Computed values

Calculations on gaseous InCl2(AsH3)⁻ (singlet, anion of: (arsine)dichloroindium) with ωB97X-D3(BJ) yield a shortest distance from the central indium atom to a ligand chlorine atom of 2.559 Å, a longest center-to-ligand In–Cl distance of 2.578 Å, an In–As distance of 3.362 Å, a smallest angle between In–As and In–Cl bonds at the same In atom of 67 deg, a largest ∠As–In–Cl of 74 deg and a ∠Cl–In–Cl of 97 deg. Calculations on gaseous InCl3(OH2) (name: aquatrichloroindium) with ωB97X-D3(BJ) yield a shortest distance from the central indium atom to a ligand chlorine atom of 2.295 Å, a longest center-to-ligand In–Cl distance of 2.315 Å, an In–O distance of 2.290 Å, a minimum bond angle θ(Cl–In–Cl) of 118 deg, a largest ∠Cl–In–Cl of 119 deg and a smallest angle between In–Cl and In–O bonds at the same In atom of 91 deg. Calculations on gaseous InCl3(thf) (name: trichloro(tetrahydrofuran)indium) with ωB97X-D3(BJ) yield a shortest distance from the central indium atom to a ligand chlorine atom of 2.309 Å, a longest center-to-ligand In–Cl distance of 2.326 Å, an In–O distance of 2.207 Å, a minimum bond angle θ(Cl–In–Cl) of 116 deg, a largest ∠Cl–In–Cl of 121 deg and a smallest angle between In–Cl and In–O bonds at the same In atom of 94 deg. With ωB97X-D3(BJ), we obtain for gaseous InCl2(SMe)⁺ (doublet, cation of: dichloro(methanethiolato)indium) a shortest distance from the central indium atom to a ligand chlorine atom of 2.238 Å, a longest center-to-ligand In–Cl distance of 2.249 Å, an In–S distance of 2.554 Å, a ∠Cl–In–Cl of 144 deg, a smallest angle between In–Cl and In–S bonds at the same In atom of 106 deg and a largest ∠Cl–In–S of 109 deg. Calculations on gaseous InCl2(OtBu) with PBE0-D3(BJ) yield a shortest center-to-ligand In-Cl distance of 2.300 Å, a longest center-to-ligand In-Cl distance of 2.313 Å, an In-O bond length (central atom to ligand) of 1.958 Å, an intrinsic atomic orbital (IAO) charge of the central In atom of 1.12 e and a Bader partial charge on the In centre of 1.69 e. Calculations on gaseous InCl2(OEt) (name: dichloro(ethoxo)indium) with ωB97X-D3(BJ) yield a shortest distance from the central indium atom to a ligand chlorine atom of 2.285 Å, a longest center-to-ligand In–Cl distance of 2.300 Å, an In–O distance of 1.954 Å, a ∠Cl–In–Cl of 120 deg and an angle Cl-In-O of 120 deg. With ωB97X-D3(BJ), we obtain for gaseous InCl3(thf)⁻ (doublet, in loosely held pieces, anion of: trichloro(tetrahydrofuran)indium) a shortest d(In–Cl) of 2.421 Å and an In–O distance of 5.338 Å. With ωB97X-D3(BJ), we obtain for gaseous InCl3(AsH3)⁻ (doublet, in loosely held pieces, anion of: (arsine)trichloroindium) a shortest d(In–Cl) of 2.432 Å and an In–As distance of 3.697 Å. With PBE0-D3(BJ), we obtain for gaseous [InCl2Br]2 a shortest center-to-ligand In-Cl distance of 2.298 Å, a longest center-to-ligand In-Cl distance of 2.507 Å, an In-Br bond length (central atom to ligand) of 2.428 Å, an intrinsic atomic orbital (IAO) charge of the central In atom of 0.89 e, a Bader partial charge on the In centre of 1.59 e and an interatomic distance between the two central atoms of 3.607 Å.